DFT results

tetragonal ordered In$_{0.5}$Al$_{0.5}$P in P$\bar{4}$m2, As atom occupying an In lattice site ($\mathrm{As_{In}}$) | DFT-HSE06 | emission bandwidth at 300 K for electron capture by a center of charge +1: 0.27 eV